Ca₄PbGeO₈ (Cmmm)
functional: B1WC
remark: doubtful: it includes the strain energy of another functional's geometry
energy of mixing from Ca2GeO4 and Ca2PbO4 in the I4/mmm structure: 13.87 meV/atom